DFT results

molybdenum (Mo) (Im-3m), unsupported (110) film with a thickness of 1.78 nm, made, 8 atomic layers, with 7.1 N atoms/nm² adsorbed in an ordered layer on the top face | r²SCAN | density of states at the Fermi level (per atom of the conductor) 0.604 states/(eV atom)
disilicon dinitride oxide (Si$_2$ON$_2$) (Cmc2$_1$), C$_\text{N}$ defect, in the growth that favours it most, with chemical potentials relative to the elements of 0 eV for C and -1.86 eV for N | r2SCAN with HSE06 band edges (remark: not checked against measurements) | formation energy with Fermi level at valence band top (charge +1) 1.59 eV | formation energy with Fermi level at valence band top (charge 0) 1.94 eV | formation energy with Fermi level at valence band top (charge -1) 4.74 eV | formation energy with Fermi level in mid gap 1.43 eV
gaseous tetrakis(ethylmethylamido)zirconium (Zr(NEtMe)4), C atom (bonded to 2 H, N and C; one of 4 alike), isolated molecule | r2SCAN ΔSCF on r2SCAN+rVV10 geometries (remark: its lab check passed, but lacked some of these elements) | core-level C 1s binding energy (from the vacuum level, calibrated to one measured line) 290.78 eV | core-level C 1s binding-energy shift (relative to C bonded to 4 H in gaseous CH4) -0.06 eV | initial-state part of the C 1s shift (relative to C bonded to 4 H in gaseous CH4) 1.07 eV | final-state (screening) part of the C 1s shift (relative to C bonded to 4 H in gaseous CH4) -1.13 eV
indium(III) nitride (InN) (P6$_3$mc), I$_1$ stacking fault on (0001), under 3% compressive strain along the plane's normal, counting the work against that constant stress, repeated every 47 Å | r²SCAN (remark: not checked against measurements) | theoretical band gap narrowing 0.039 eV | valence band edge relative to the perfect crystal's 0.022 eV | conduction band edge relative to the perfect crystal's -0.017 eV
incorporated water (one molecule, as H2O or two hydroxyls) in amorphous In-Ga-Zn-O with [In]:[Ga]:[Zn] = 1:2:1, at a site beside a void where it rests at charge 0 as two hydroxyls, with O bonded to In at 2.12 Å, In at 2.13 Å, and O bonded to Ga at 1.92 Å, Ga at 1.99 Å | r²SCAN (remark: a learned potential made the glass; not checked against measurements, and a related check on crystals missed; one site in one model; includes a lasting rearrangement of the glass) | energy as two hydroxyls less that as the whole molecule -0.47 eV
polar o-HfO$_2$ with 6.25% of the cations replaced by Ti, (001) film at -2% biaxial strain, one quasi-random Hf30Ti2O64 cell, uniform polarization reversal through the tetragonal structure | LDA (remark: not checked against measurements) | switching barrier 84.9 meV per formula unit | energy of the reversed state relative to the start, with the dopants left in place 2.0 meV per formula unit | spontaneous polarization (half the charge switched along c) 63.6 μC/cm²
diamond cubic Si (Fd-3m), N migration by the interstitial mechanism, path: the lowest for long-range travel, charge -1 | r²SCAN (remark: a rival form or path lies close; this method missed its lab check) | migration barrier at a hydrostatic volume change of -1.5% 0.369 eV | migration barrier at a hydrostatic volume change of +1.5% 0.519 eV | migration barrier at +2% biaxial strain in the (001) plane in the most favourable orientation 0.329 eV | migration barrier at -1% strain under uniaxial stress along [110] in the most favourable orientation 0.298 eV | migration barrier at +1% strain under uniaxial stress along [110] in the most favourable orientation 0.477 eV
perovskite NdScO3, stress-free, space group Pnma, pseudocubic axes a ≤ b ≤ c, single domain at 0 K and fixed strain | r2SCAN+rVV10 with PBEsol's Born charges and ε∞ | lowest principal static permittivity 22.2 | middle principal static permittivity 23.9 | highest principal static permittivity 25.7